Computed values

unsupported 6-cation-layer Hf₀.₅Zr₀.₅O₂ (101) slab cleaved from the tetragonal P42/nmc phase, indices based on a 3.6 × 3.6 × 5.2 Å unit cell, layered Hf/Zr ordering, 2 adsorbed H₂O per face, 45 Å² surface cell; PBEsol on r2SCAN+rVV10 geometries (remark: the same calculation in r2SCAN+rVV10 missed its lab check); surface energy (mean of both faces, relative to the crystal and free H2O at 0 K): 0.25 J/m2